InAlAsBi (P3m1) / PET-MAD-S 1.6 (machine-learned potential) / second-order elastic constant C44 17.84 GPa / Poisson's ratio from the Hill-averaged bulk and shear moduli 0.296 / longitudinal acoustic velocity (polycrystalline average) 3.723 km/s / S-wave velocity of the polycrystalline material 2.002 km/s / elastic Debye temperature θD 213.6 K
trigonal MoW3S6Se2 (P3m1), under uniaxial strain of +1.5% in the [11-20] direction / PBE+D3(BJ) / average transverse strain -0.256 %
rhombohedral Ga2O3 (R-3c), lattice parameters set to Sc2O3 values / GGA-PBEsol / computed band gap 0.71 eV; vs measured: unstrained Ga2O3 (β, C2/m): band gap = 4.8 eV (298 K)
tetragonal Hf2N2O (I4/mmm), at 4.5 gigapascals / HSE06@PBE / computed band gap 3.13 eV